First-principles data

Formula, Space group, System, Method, Remark, Result, measured
6H-ZnS, -, "substitutional Ti on the Zn site (Ti(Zn)) (site 1 of 3), 1/18 substitution", TASK, -, total spin moment per cell 2 Bohr magnetons; maximum local spin moment 1.409 Bohr magnetons, -
ZrScP2, P4/mmm, "substitutional Sb on the P site (Sb(P)) (next to 2 Sc and 4 Zr), 1/16 substitution", r²SCAN+SOC, -, density of states within about 0.4 eV of the Fermi energy 0.324 states/eV per atom, -
MoP2, Cmc21, "substitutional In on the Mo site (In(Mo)), 8.33% In doping", HSE06, -, density of states within about 0.4 eV of the Fermi energy 0.151 states/eV per atom, -
Hf2Zr2CN, Cmmm, "(100) surface, 15.1 Å film", HSE06, -, calculated E_gap 0.0 eV, -
CoCdC2O6, R-3, -, AK13, -, maximum local spin moment 2.719 Bohr magnetons, -
kesterite ZnCu2GeTe4, -, "substitutional Rh on the Cu site (Rh(Cu)) (site 2 of 2), 1/8 substitution", PBEsol, doubtful, substitution energy E_sub 0.6 eV, -
Cu3Au-type Cu3Pd, -, "substitutional Sn on the Pd site (Sn(Pd)), 1/8 substitution", optB86b-vdW, doubtful: it includes the strain energy of another functional's geometry, substitution energy E_sub 0.1 eV, -
BiInAg, F-43m, "neutral Ag vacancy (V(Ag)), 24 atoms per supercell", r2SCAN, -, mean radial displacement of the defect's first coordination shell (positive outward) -0.138 angstrom; displacement d_max of the most displaced host atom 0.278 angstrom, -
PtS, P42/m, -, DD-r²SCANH, -, calculated width of the largest electronic gap close to EF 0.807 eV; calculated energy gap between occupied and unoccupied states 0.807 eV, PtS (P42/mmc): optical gap 0.8 eV (298 K)
In4Ag, I4/mmm, -, PBEsol, doubtful, density of states within about 0.4 eV of the Fermi energy 0.399 states/eV per atom, -
(10-10)-oriented ZnLaMg surface, P-62m, 12.7 Å thick, r²SCAN+SOC, doubtful, density of states within about 0.2 eV of the Fermi energy 0.969 states/eV per atom, -
(11-20)-oriented Cd3MgSeTe3 surface, P3m1, 6.8 Å thick, LDA, doubtful: it includes the strain energy of another functional's geometry, surface energy γ 0.4 J/m^2, -
(110)-oriented NiIrScMg surface, F-43m, 11.0 Å thick, HSE06, -, calculated E_gap 0.0 eV, -
RbBeCl3, C2/m, "K substituting for Rb, 1 in 6", r2SCAN, -, substitution energy E_sub 0.1 eV, -
hexagonal perovskite Ta4Ba5O15, -, -, SevenNet-l3i5 (machine-learned potential), -, E_f -3.0 eV atom⁻¹, -
(100)-oriented RhCoBaGe2 surface, I-4m2, 8.1 Å thick, r2SCAN, -, workfunction 3.5 eV, -
(10-10)-oriented Zn2Ni3Ti surface, P-3m1, 3.5 Å thick, HSE06, -, density of states within about 0.2 eV of the Fermi energy 0.279 states/eV per atom, -
Hf5SSe9, P3m1, "neutral Se vacancy (V(Se)) (site 5 of 9), 45 atoms per supercell", r²SCAN+D3(BJ), -, mean radial displacement of the defect's first coordination shell (positive outward) 0.325 angstrom; displacement d_max of the most displaced host atom 0.348 angstrom, -
UB2C, Pmma, "(001) surface, 12.2 Å film", HSE06, -, calculated E_gap 0.0 eV, "bulk UB2C (β, rhombohedral, R-3m): band gap 0 eV (a metal, no gap)"
(100)-oriented InAuPd3 surface, Cmcm, 9.2 Å thick, GAM, -, workfunction 4.6 eV, -
Ge4Si7C, R3, "neutral Si vacancy (site 2 of 5), 24-atom cell", HSE06, "doubtful: the moment doesn't fit the electron count, so bands are partly filled on this k-mesh", calculated energy gap between occupied and unoccupied states 0.000 eV; total spin moment per cell 1.25 Bohr magnetons; maximum local spin moment 0.188 Bohr magnetons, -
BiTaTi2, P4/mmm, -, PBEsol+DMFT, -, largest screened d-shell local moment in the paramagnetic phase 0.143 Bohr magnetons; largest instantaneous d-shell moment m_inst 1.650 Bohr magnetons; quasiparticle mass enhancement 1.155, -
Fe5Co3Ni2, C2/m, -, r2SCAN, -, E_f -0.1 eV atom⁻¹, -
(10-10)-oriented Zn3Pd2Sc3 surface, P-62m, 11.9 Å thick, r2SCAN, -, average nearest-neighbour interatomic distance 2.698 angstrom; film thickness t from the outermost nuclear positions 10.34 angstrom; minimum atomic pair distance r_min 2.659 angstrom, -